1. a-InGaZnO$_4$ (low density, 5.53 g/cc), O atom (bonded to 1 In, 2 Ga and 1 Zn; 3.66 Å from the defect) at interstitial H (charge -1; as H on metal; nearest metals Zn at 1.6 Å, Zn at 2.0 Å, Zn at 2.6 Å, Ga at 3.1 Å and Ga at 3.2 Å): r2SCAN meta-GGA (remark: such values missed their lab check; a learned potential made the glass; usually not the lowest form at this charge; the sign means little, as η is near 1) quadrupole coupling C_Q of ¹⁷O -2.94 MHz, field-gradient asymmetry η 0.90
2. amorphous In-Ga-Zn-O (In:Ga:Zn = 3:1:2), O atom (bonded to 3 In and 1 Zn at 2.00 to 2.24 Å), sample 5, generated by quenching, no defect introduced: HSE06 on r2SCAN geometries (remark: such values missed their lab check; a learned potential made the glass) quadrupole coupling C_Q of ¹⁷O 1.66 MHz
3. amorphous In-Ga-Zn-O (In:Ga:Zn = 1:2:1), O atom (bonded to 2 In and 1 Zn; 3.04 Å from the defect) at an O vacancy (charge 0; the missing O was bonded to 1 Ga and 3 Zn; nearest metals Zn at 1.5 Å, Zn at 1.6 Å, Zn at 1.6 Å, Ga at 2.7 Å and In at 3.5 Å): LAK on r2SCAN geometries (remark: such values missed their lab check; a learned potential made the glass) quadrupole coupling C_Q of ¹⁷O 5.52 MHz
4. amorphous In-Ga-Zn-O (In:Ga:Zn = 2:1:2), O atom (bonded to 2 In and 2 Zn; 2.85 Å from the defect) at an O vacancy holding two H (charge 0; as two H on metals; the missing O was bonded to 2 In, 1 Ga and 1 Zn; nearest metals Zn at 1.9 Å, In at 2.2 Å, Ga at 2.3 Å, In at 2.6 Å and Zn at 3.1 Å): r2SCAN meta-GGA (remark: such values missed their lab check; a learned potential made the glass; includes a lasting rearrangement of the glass) quadrupole coupling C_Q of ¹⁷O -1.41 MHz, field-gradient asymmetry η 0.75
5. amorphous Ga$_2$O$_3$, O atom (bonded to 3 Ga; 3.63 Å from the defect) at an O vacancy (charge +2; the missing O was bonded to 3 Ga; nearest metals Ga at 2.2 Å, Ga at 2.4 Å, Ga at 2.7 Å, Ga at 3.4 Å and Ga at 3.5 Å): HSE06 on r2SCAN geometries (remark: such values missed their lab check; a learned potential made the glass) quadrupole coupling C_Q of ¹⁷O 5.41 MHz
6. amorphous In-Ga-Zn-O (In:Ga:Zn = 4:2:3), O atom (bonded to 2 In and 1 Ga; 3.24 Å from the defect) at interstitial H (charge -1; as a hydroxyl; nearest metals Zn at 2.3 Å, Zn at 2.3 Å, Zn at 2.5 Å, In at 2.7 Å and In at 3.1 Å): r2SCAN meta-GGA (remark: such values missed their lab check; a learned potential made the glass; it may ionize in a larger cell; metals trap two of the electrons, and in HSE06 such forms are almost never as stable as charge +1) quadrupole coupling C_Q of ¹⁷O 5.50 MHz, field-gradient asymmetry η 0.15
7. amorphous In-Ga-Zn-O (In:Ga:Zn = 3:2:1), O atom (bonded to 2 In and 2 Ga at 1.86 to 2.49 Å), sample 1, generated by quenching, no defect introduced: r2SCAN with semicore states (remark: such values missed their lab check; a learned potential made the glass; the sign means little, as η is near 1) quadrupole coupling C_Q of ¹⁷O -3.12 MHz
8. amorphous In-Ga-Zn-O (In:Ga:Zn = 4:1:1), O atom (bonded to 3 In; to 4 In without the defect; 3.67 Å from the defect) at an O vacancy (charge 0; the missing O was bonded to 4 In; nearest metals In at 1.7 Å, In at 1.9 Å, In at 2.4 Å, In at 2.7 Å and In at 3.5 Å): HSE06 on r2SCAN geometries (remark: such values missed their lab check; a learned potential made the glass) quadrupole coupling C_Q of ¹⁷O 2.55 MHz
9. a-GaZnO (Ga:Zn = 1:2), O atom (bonded to 2 Ga and 1 Zn; 3.35 Å from the defect) at interstitial H (charge -1; as H on metal; nearest metals Zn at 1.7 Å, Zn at 1.7 Å, Zn at 2.6 Å, Ga at 2.6 Å and Zn at 3.4 Å): LAK on r2SCAN geometries (remark: such values missed their lab check; a learned potential made the glass; usually not the lowest form at this charge) quadrupole coupling C_Q of ¹⁷O 5.38 MHz
10. amorphous In-Ga-Zn-O (In:Ga:Zn = 1:1:2), O atom (bonded to 2 Ga and 1 Zn at 1.83 to 1.93 Å), sample 5, generated by quenching, no defect introduced: LAK on r2SCAN geometries (remark: such values missed their lab check; a learned potential made the glass) quadrupole coupling C_Q of ¹⁷O 4.40 MHz
11. amorphous In-Zn oxide (In:Zn = 1:1), O atom (bonded to 4 In; 3.99 Å from the defect) at interstitial H (charge +1; as a hydroxyl; nearest metals Zn at 2.2 Å, Zn at 2.3 Å, In at 2.4 Å, Zn at 2.8 Å and In at 2.9 Å): r2SCAN meta-GGA (remark: such values missed their lab check; a learned potential made the glass) quadrupole coupling C_Q of ¹⁷O 2.44 MHz, field-gradient asymmetry η 0.64
12. amorphous In$_2$O$_3$, O atom (bonded to 4 In; 3.92 Å from the defect) at interstitial H (charge -1; as H on metal; nearest metals In at 1.8 Å, In at 2.0 Å, In at 2.5 Å, In at 3.3 Å and In at 3.7 Å): HSE06 on r2SCAN geometries (remark: such values missed their lab check; a learned potential made the glass; usually not the lowest form at this charge) quadrupole coupling C_Q of ¹⁷O -2.83 MHz